Simulation summary

formula, space group, system, theory, remark, result
ZrSiO4, I41/amd, "Cl migration by the vacancy mechanism, path: the lowest for long-range travel, on O's site, paired with a vacancy of O, charge +3", HSE06, not checked against measurements, "lowest principal value of the migration dipole tensor, P_saddle − ⟨P_ground⟩ with the ground state averaged over its orientations (positive when it dilates the lattice) -8.6 eV; intermediate principal value of the saddle-point elastic dipole tensor relative to the orientation-averaged ground state (positive = expansive) 9.5 eV; largest eigenvalue of ΔPij = Pij(saddle) − ⟨Pij(ground state)⟩ averaged over orientations (positive for lattice expansion) 17.7 eV"
single germanium atom substituted into the ruthenium lattice 4.6 Å beneath the (10-10) face, -, -, r2SCAN+rVV10 on rescaled rev-vdW-DF2 geometries, the same calculation in rev-vdW-DF2 missed its lab check on pure metals, "E_sub (Ge replacing Ru, solid Ge and Ru as references) 0.25 eV"
vanadium on Zr's site in free-standing monolayer 1T-ZrSe2, -, -, rev-vdW-DF2, depends on the cell's size; such values missed their lab check, ε(2+/+) − Ev -1.00 eV; Ec − ε(2+/+) 1.46 eV; defect level ε(+2/+1) with respect to the vacuum level -6.76 eV; ε(+/0) − Ev -0.10 eV; Ec − ε(+/0) 0.56 eV; defect level ε(+1/0) with respect to the vacuum level -5.86 eV
B-doped wurtzite Al0.67Sc0.33N with B on 16.7% of cation sites, -, "zero stress, one Al24Sc16B8N48 special quasirandom structure (SQS)", r2SCAN+rVV10, -, average AIM (Bader) charge of Al 2.49 e; average AIM (Bader) charge of Sc 1.89 e; average AIM (Bader) charge of B 2.23 e; average AIM (Bader) charge of N -2.25 e
gas-phase ion-pair formation e⁻ + GeMe3(OtBu) → GeMe3⁺ + OtBu⁻ + e⁻, -, -, ωB97M-V//ωB97X-D3(BJ), not checked against measurements, thermochemical threshold at 0 K 8.48 eV
"adsorbed SiH3N(C(CH3)(NCH3))(CH3) on δ-Ni2Si(100) (Ni termination, lattice parameters b < a < c)", -, -, optB88-vdW//rev-vdW-DF2, "the same calculation in rev-vdW-DF2 missed its lab check on binding energies; some starts fell apart, so it may be short-lived", adsorption free energy in the harmonic approximation at 200 °C and 10 Pa -1.21 eV; adsorption free energy in the harmonic approximation at 300 °C and 10 Pa -0.90 eV; adsorption free energy in the harmonic approximation at 400 °C and 10 Pa -0.58 eV
amorphous SiO2 surface with an OH density of 4.1 nm⁻², -, "H2 adsorbed on a full inhibitor layer of acetic acid (bound by AcOH + OH* → C2H3O2* + H2O; 3.4 per nm²), surface cell area 1.45 nm², p = 10 Pa", transition-state theory on HSE06-D3(BJ)//r2SCAN+rVV10, r2SCAN+rVV10 missed its lab check on layers' densities and losses; one patch of a glass that a learned potential made; the slab has a lower form, "base-10 logarithm of the equilibrium fractional coverage of the intact adsorbate at 250 °C, without reactions -7.4"
amorphous Ta2O5 surface with an OH density of 4.7 nm⁻², -, "reaction [C5H7O2]* + Ru(EtCp)2 → EtCp* + [C5H7O2]Ru(EtCp)* (Ru(EtCp)2 = bis(ethylcyclopentadienyl)ruthenium) at a full inhibitor layer of acetylacetone (enol) (bound by Hacac + OH* → C5H7O2* + H2O; 3.1 per nm²), less one molecule per cell,, 1.27 nm² surface unit cell", optB88-vdW//r2SCAN+rVV10, "not checked against measurements; a lower path may exist; from a constrained structure, not a true saddle; one patch of a glass that a learned potential made; the constraint may raise the top; the slab has a lower form", TS energy relative to separated reactants 2.91 eV; activation energy from the adsorbed state 4.29 eV